Simulation summary

| Compound | System | Theory | Remark | Result |
|---|---|---|---|---|
| NH3-facilitated reaction of water with SiH2F-SiH3 (a silicon cluster model) that breaks the Si–Si bond in aqueous solution | 3 additional explicit H₂O, etchant at 1 mol L⁻¹, associative reaction path | r2SCAN-D4/SMD//B3LYP-D4 | this method missed its lab check; in ωB97M-V/SMD it lies below a neighboring minimum, so is no barrier from that side | Gibbs energy of the third transition state relative to the separated reactants (H transfer, 25 °C) 14.8 kJ/mol |
| vitreous As2Se3 | one triplet O2 molecule, in the limiting constriction of one cell, whose centre lies 2.51 Å from the nearest atom of the undistorted network, shortest contact 2.64 Å for O···As | r2SCAN on r2SCAN+rVV10 geometries | not checked against measurements; a learned potential made the glass; the search can miss sites where the gas takes an electron or reacts; what the saddle joins is unconfirmed; the barrier is only a lower bound for its path | barrier to permeation (highest point of the easiest path through the glass, relative to the free gas) 1.11 eV; barrier to diffusion (highest point of the easiest path through the glass, relative to the lowest site) 0.99 eV |
| SiH2Cl2(ads) → SiHCl2(ads) + H(ads) on Si-terminated PtSi(011), axes b < a < c, at an Pt precoverage of 17.7 nm⁻² | cell cross-section 1.58 nm^2 | harmonic transition-state theory on rev-vdW-DF2 | this method missed its lab check on clean surfaces' barriers; an adsorbed state may be short-lived | log10 of the backward rate constant in s⁻¹ (300 °C, per site at unit coverages) 1.3 |
| YAG (Y3Al5O12) | substitutional Au impurity at the Y site | HSE06 | spin-orbit coupling matters here, and is left out; less sure for a partly filled d or f shell; the host's gap may be too narrow | transition level above valence band (+1/0) 0.95 eV; transition level below conduction band (+1/0) 5.33 eV; transition level above valence band (0/-1) 2.53 eV; transition level below conduction band (0/-1) 3.76 eV; transition level above valence band (-1/-2) 3.58 eV; transition level below conduction band (-1/-2) 2.71 eV |
| F diffusion along the coincidence interface of Mo(110) with Si-terminated 3C-SiC(111) | lattices matched 6:5 by surface cells, in-plane rotation 19.5°, SiC lattice strained to fit by 2.3% and 0.2% | RPBE | the same calculation in r2SCAN missed its lab check; an idealized interface | segregation energy from its most stable site in bulk Mo (negative if bound) -2.45 eV |
| amorphous In-Ga-Zn oxide (In:Ga:Zn = 1:4:1) | O atom (neighbours Ga at 1.84 Å (which has 4 O), Zn at 1.98 Å (4 O), Zn at 2.09 Å (4 O), Zn at 2.16 Å (4 O)), defect-free, quenched sample 8, 1 eV broadening, energy scale calibrated to ZnO's measured peak | r2SCAN with half a core hole | not checked against measurements; a learned potential made the glass | peak cross-section of the O K-edge absorption (1st of 3 peaks) 1.14 Mb; peak cross-section of the O K-edge absorption (2nd of 3 peaks) 1.22 Mb; peak cross-section of the O K-edge absorption (3rd of 3 peaks) 0.40 Mb |
| Co(acac)2 adsorbed on Al/Co-terminated CoAl(110) precovered with 5.0 CH3 per nm² | 1.6 nm² cell, acac: acetylacetonate | RPBE//rev-vdW-DF2 | the same calculation in rev-vdW-DF2 missed its lab check on clean surfaces; the program warned about an electronic state; it binds differently on the clean surface | change in adsorption energy from the clean surface (positive if weaker) 0.20 eV |
| amorphous Zn2SiO4 | reaction Zn-O + HF → Zn-F + H-O of one molecule with one Zn-O bond, at one 2.04 Å bond picked for a low transition state, with the attacked Zn bonded to 5 O, and the leaving O to 1 Si and 2 Zn at angles of 104° and 125° to the bond | rev-vdW-DF2 on r2SCAN+rVV10 geometries | the same calculation in r2SCAN+rVV10 missed its lab check on reaction energies; a learned potential made the glass; other bonds change too; the search is unsure in glasses with a metal; the molecule falls apart with no barrier | reaction energy (from the free gas and the empty glass, negative if favourable) -0.76 eV |
| Ta at the Rh(111)/β-Si3N4(0001) coincidence interface | one solute atom per 1.56 nm², with Si3N4 strained 2% and 2% to fit a 25:3 surface-cell match at 30° rotation | r2SCAN | not checked against measurements; an idealized interface, with no sites tried inside the Si3N4; the host has moments that may be an artifact; the fracture surfaces are metastable | free-surface segregation energy from a substitutional site in bulk Rh (negative if bound) (solute on the Rh fracture surface) -0.47 eV |
| the reaction Ru(tmm)(CO)3* → Ru(tmm)(CO)2* + CO* on Ru(10-15) precovered with 8.9 O per nm² | 1.69 nm² cell, tmm: trimethylenemethane | harmonic transition-state theory on rev-vdW-DF2 | this method missed its lab check on clean surfaces' barriers; the layer has a lower arrangement that the search missed; the barrier may be far too high, as the path may not begin at the reactant's lowest pose; the layer rearranges into a higher form than its reference, and a lower one may exist; the search may have missed a lower arrangement of the layer; may be too fast, as any rise to the separated fragments isn't counted | log10 of the reaction probability per collision from the gas (300 °C, if the layer doesn't block it) 0.0 |
| oxygen adatom on silver (100) | - | r2SCAN+rVV10 | not checked against measurements | adsorption energy from the free atom (negative if bound) -3.840 eV |
| monoclinic Ga2O3 | substitutional Li impurity at the Ga site adjacent to a vacancy on the O sublattice, O site with 3 Ga neighbours at a mean 1.91 Å and Ga site with 6 O neighbours at a mean 2.00 Å, magnetic moment 1 μ_B at q = -1 and 0 μ_B at q = -2, metastable configuration at q = -2 | r2SCAN | one charge is never the lowest (negative U); this method missed its lab check | transition level above valence band (-1/-2) 2.62 eV; transition level below conduction band (-1/-2) 0.40 eV |